First-principles data

CaF2-type NiSi2
functional: DFT-PBEsol
lattice parameter along the a axis: 5.400 Å
mass per unit volume: 4.846 g/cm^3
average nearest-neighbor distance ⟨dNN⟩: 2.338 Å
observed: a = 5.4 Å (C1), density 4.84 g/cm³ (C1 (CaF2 type))

PbI2, atomically thin sheet
functional: DFT-PBEsol
directionally averaged hole effective mass (harmonic mean): 1.135 m_0
average two-dimensional elastic modulus E2D: 13.55 N/m

ZrNb2N3 in P-3m1, on the lattice of TaNb2N3
functional: DFT-r2SCAN
average nearest-neighbor distance ⟨dNN⟩: 2.198 Å
average nearest-neighbor distance at the 6-coordinate Zr site: 2.236 Å

orthorhombic Pt3Fe3ScP4 in Amm2, #38, FM
functional: DFT-PBEsol
density of states within about 0.4 eV of the Fermi energy: 0.569 states/eV per atom
spin polarisation of the electronic states near the Fermi level: -5.46 %
maximum site-projected spin moment: 0.484 Bohr magnetons

Re4Se5Te3 in P3m1
functional: DFT (LDA)
remark: doubtful: it includes the strain energy of another functional's geometry
formation energy from the elements: 0.02 eV atom⁻¹

orthorhombic SnSiO4 in Cmmm, #65
functional: DFT-PBEsol
formation energy from the elements: -2.12 eV atom⁻¹

hexagonal Ru3Mn in P63/mmc, #194
functional: RPBE
density of states within about 0.2 eV of the Fermi energy: 0.931 states/eV per atom

monoclinic CrZrHf2C4 in C2/m, #12
functional: PET-OMat-S (machine-learned potential)
shear modulus (VRH average): 144.4 GPa
Young's modulus E in the Hill approximation: 355.7 GPa
polycrystalline Poisson's ratio ν (Hill average): 0.231
vL (polycrystal): 6.528 km s⁻¹
speed of sound (shear waves, polycrystal): 3.859 km s⁻¹
ΘD (elastic): 560.1 K

trigonal AuInSb2 in P3m1, #156, using the InGaSb2 cell parameters
functional: PET-OMat-S (machine-learned potential)
shear modulus (VRH average): 3.91 GPa
Young's modulus E in the Hill approximation: 11.37 GPa
single-crystal elastic constant C11: 49.50 GPa
single-crystal elastic constant C12: 36.01 GPa
single-crystal elastic constant C13: 39.32 GPa
single-crystal elastic constant C33: 51.94 GPa

β-ZnNi in Pm-3m, #221, -3.6% uniaxial strain parallel to [001]
functional: DFT-r2SCAN
remark: doubtful
strain energy Es: -0.050 meV atom⁻¹

tetragonal AlPO4 in I-4, #82
functional: DFT-r2SCAN
remark: doubtful
directionally averaged hole effective mass (harmonic mean): 4.040 m_0

cubic PdMg in Pm-3m, #221, using the MgAg cell parameters
functional: r²SCAN+rVV10
remark: doubtful
mean magnitude of the group velocity on the Fermi surface: 6.599 10⁵ m/s

trigonal MoTiSe2Te2 in P3m1, #156, using the WMoSe2Te2 cell parameters
functional: r²SCAN+rVV10
density of states within about 0.2 eV of the Fermi energy: 0.282 states/eV per atom

rhombohedral WSSe in R3m, #160
functional: DFT (LDA)
atomic volume: 18.4 Å^3/atom

tetragonal Ga3AsSb2 in I-4m2, #119, using the In3AsSb2 cell parameters
functional: PBEsol+D3(BJ)
remark: without LO-TO splitting
maximum zone-center phonon frequency (no LO-TO splitting): 198 cm-1

BiSb3Se3Te3 in R3m
functional: PBE+D3(BJ)
formation energy from the elements: -0.22 eV atom⁻¹

HgCdSeTe in P4/mmm
functional: DFT-r2SCAN
remark: doubtful: it includes the strain energy of another functional's geometry
formation energy from the elements: -0.27 eV atom⁻¹

cubic HfO2 in Fm-3m, #225
functional: DFT-r2SCAN
average nearest-neighbor distance ⟨dNN⟩: 2.190 Å
lattice parameter along the a axis: 5.058 Å
average nearest-neighbor distance at the 8-coordinate Hf site: 2.190 Å
observed: a = 5.1 Å (CaF2 type (C1))

orthorhombic ZnMg3S3Se in Pmm2, #25, (001)-plane biaxial strain: -1%
functional: GLLB-SC
electron band mass: 0.27 m_0

orthorhombic Ni2FeMn in Imm2, #44, +1.5% equibiaxial strain in (001), other strain components zero
functional: MACE-MPA-0 (machine-learned potential)
strain energy Es: 6.225 meV atom⁻¹
average in-plane stress (tensile positive): 5.505 GPa

Sn3Ge4Si3 in Cm, -1% biaxial strain in the (001) plane
functional: DFT-PBEsol
atomic volume: 24.6 Å^3/atom

TiPtSe2Te2 in P-3m1
functional: DFT (LDA)
net magnetic moment μ: 0.03 μB/atom

rhombohedral HfSiCSn in R3m, #160
functional: rev-vdW-DF2
density of states within about 0.2 eV of the Fermi energy: 0.550 states/eV per atom
mean magnitude of the group velocity on the Fermi surface: 3.598 10⁵ m/s

Mg5Zn2O7 in I4/mmm
functional: rigid-ion Morse (force field)
lowest zone-centre optic mode frequency (negative when imaginary): 90.24 cm-1